Computed values

(-111)-oriented monoclinic HfO2 after surface hydroxylation (2.3 × 10¹⁴ terminal and 2.3 × 10¹⁴ bridging OH groups/cm²), Cl atom (bonded to Ge, and to Hf of the surface) of intact adsorbed GeCl4, areal coverage of 0.76 per square nanometer
functional: r²SCAN ΔSCF on r²SCAN+rVV10 geometries
remark: its lab check passed, but had no case like this; at best metastable, as a reacted form is lower
Cl 2p3/2 binding energy (referenced to the vacuum level of the adsorbate-free surface, calibrated to one measured line): 203.77 eV